galenobismutite (PbBi2S4)
functional: MS2
formation energy: -0.42 eV/atom

L12 Zr3Al
functional: PBE0
formation energy: -0.28 eV/atom

orthorhombic Rb2CuVS4 (Fddd)
functional: r2SCANh
formation energy: -1.24 eV/atom

CdCl2 (R-3m)
functional: PBE
formation energy: -1.14 eV/atom
experiment: formation enthalpy = -93.6 kcal/mol (CdCl2 type, 298 K)